Relaxed structures from a DFT study of the aqueous cleavage of the Ge-O bond of GeH(GeH3)2-OH (a cluster model of germanium) by OH⁻; 3 further explicit waters

They can include metastable forms and fragments. Learned potentials proposed many of the starting structures.

The reactants' complex (3 Ge, 15 H and 5 O atoms, charge -1, singlet), relaxed in B3LYP-D4 in a continuum of water:
23
pbc="F F F"
Ge 2.628 1.099 -0.524
Ge 1.16 -0.456 0.67
Ge 0.782 -2.479 -0.658
O -0.403 0.344 0.989
O -1.1 1.773 -1.083
O -2.911 -0.275 -1.715
O -0.332 2.185 2.84
O -2.423 -1.288 0.855
H 4.024 0.493 -0.791
H 2.831 2.411 0.27
H 2.016 1.481 -1.892
H 1.82 -0.844 2.025
H -0.175 -3.462 0.058
H 2.102 -3.234 -0.939
H 0.146 -2.126 -2.02
H -0.802 1.234 -0.272
H -0.318 1.81 -1.653
H -2.817 -0.732 -0.848
H -2.291 0.483 -1.624
H -0.345 1.474 2.118
H 0.071 2.957 2.417
H -1.618 -0.669 0.943
H -2.045 -2.18 0.832

The products' complex (3 Ge, 15 H and 5 O atoms, charge -1, singlet), relaxed in B3LYP-D4 in a continuum of water:
23
pbc="F F F"
Ge 1.07 -1.965 -1.385
Ge 1.366 -0.077 0.146
Ge 1.955 1.951 -1.094
O -1.678 -1.907 1.115
O -0.148 0.197 1.051
O -3.114 -0.733 -0.989
O -1.785 1.659 -0.358
O 0.096 1.362 3.372
H 0.673 -3.257 -0.631
H -0.047 -1.667 -2.409
H 2.363 -2.266 -2.177
H 2.506 -0.405 1.155
H 3.267 1.777 -1.894
H 0.84 2.312 -2.103
H 2.136 3.164 -0.153
H -1.13 -2.651 0.824
H -1.048 -1.105 1.115
H -2.709 0.157 -0.877
H -2.669 -1.26 -0.286
H -1.125 1.115 0.198
H -1.251 2.025 -1.079
H 0.021 0.892 2.475
H 0.41 0.68 3.983

An intermediate (3 Ge, 15 H and 5 O atoms, charge -1, singlet), relaxed in B3LYP-D4 in a continuum of water:
23
pbc="F F F"
Ge 2.421 -0.982 -2.045
Ge 0.481 -0.429 -0.676
Ge 0.79 1.222 1.099
O -0.18 1.008 -2.004
O 0.82 -1.996 0.627
O -2.354 1.838 -0.77
O -1.191 -1.686 2.301
O -3.197 -0.205 0.984
H 2.072 -2.024 -3.135
H 2.981 0.264 -2.773
H 3.571 -1.579 -1.198
H -0.871 -1.114 -0.944
H 1.883 0.767 2.097
H 1.232 2.589 0.522
H -0.492 1.476 1.924
H 0.474 1.716 -2.102
H 1.674 -1.896 1.074
H -2.091 2.582 -0.207
H -1.51 1.574 -1.259
H -0.873 -1.105 3.007
H -0.391 -1.82 1.699
H -2.436 -0.677 1.389
H -2.814 0.476 0.387
